{"compound": "ThSn2", "space_group": "Cmcm", "method": "r2SCAN meta-GGA", "reflectance (450 nm) [%]": 49, "reflectance (550 nm) [%]": 52, "reflectance (633 nm) [%]": 55, "reflectance (650 nm) [%]": 55}
{"compound": "W3MoAl", "space_group": "C2/m", "method": "r2SCAN meta-GGA", "reflectance (450 nm) [%]": 56, "reflectance (550 nm) [%]": 58, "reflectance (633 nm) [%]": 57, "reflectance (650 nm) [%]": 57}
{"compound": "TlNiAtO6", "space_group": "P312", "method": "r2SCAN+U", "reflectance (450 nm) [%]": 22, "reflectance (550 nm) [%]": 20, "reflectance (633 nm) [%]": 20, "reflectance (650 nm) [%]": 21}
{"compound": "La2Pd3AuZn4", "space_group": "P-4m2", "method": "r2SCAN meta-GGA", "reflectance (450 nm) [%]": 49, "reflectance (550 nm) [%]": 60, "reflectance (633 nm) [%]": 58, "reflectance (650 nm) [%]": 58}
{"compound": "Zr5Sn3C", "space_group": "P63/mcm", "method": "r2SCAN meta-GGA", "reflectance (450 nm) [%]": 46, "reflectance (550 nm) [%]": 50, "reflectance (633 nm) [%]": 47, "reflectance (650 nm) [%]": 47}
{"compound": "Rb", "space_group": "I4_1/amd", "method": "r2SCAN meta-GGA", "reflectance (450 nm) [%]": 74, "reflectance (550 nm) [%]": 82, "reflectance (633 nm) [%]": 85, "reflectance (650 nm) [%]": 86}
{"compound": "ScMgAuIn", "space_group": "F-43m", "method": "r2SCAN meta-GGA", "reflectance (450 nm) [%]": 54, "reflectance (550 nm) [%]": 42, "reflectance (633 nm) [%]": 46, "reflectance (650 nm) [%]": 47}
{"compound": "La6CoNiSn2", "space_group": "I4/mmm", "method": "r2SCAN meta-GGA", "reflectance (450 nm) [%]": 54, "reflectance (550 nm) [%]": 48, "reflectance (633 nm) [%]": 47, "reflectance (650 nm) [%]": 48}
{"compound": "TiPtCu", "space_group": "Cmcm", "method": "r2SCAN meta-GGA", "reflectance (450 nm) [%]": 51, "reflectance (550 nm) [%]": 52, "reflectance (633 nm) [%]": 52, "reflectance (650 nm) [%]": 52}
{"compound": "Sc2TiMnSi2", "space_group": "P-4m2", "method": "r2SCAN meta-GGA", "reflectance (450 nm) [%]": 46, "reflectance (550 nm) [%]": 49, "reflectance (633 nm) [%]": 49, "reflectance (650 nm) [%]": 49}
{"compound": "Ni3Ge2S2", "space_group": "R-3m", "method": "r2SCAN meta-GGA", "reflectance (450 nm) [%]": 47, "reflectance (550 nm) [%]": 50, "reflectance (633 nm) [%]": 52, "reflectance (650 nm) [%]": 52}
{"compound": "CuAg2Zn6", "space_group": "Cmmm", "method": "r2SCAN meta-GGA", "reflectance (450 nm) [%]": 68, "reflectance (550 nm) [%]": 67, "reflectance (633 nm) [%]": 75, "reflectance (650 nm) [%]": 76}